Calculations on Li substituting for W in WP2 (Cmc21) (1 in 12) with HSE06 (remark: doubtful: it includes the strain energy of another functional's geometry) yield a substitution energy E$_{sub}$ of 1.80 eV.

Calculations on a monoclinic CuGeO$_3$(010) slab (P2$_1$/c, #14) (13.5 Å film) with r²SCAN (remark: doubtful: two programs disagree under PBEsol) yield a specific surface energy of 1.32 J/m².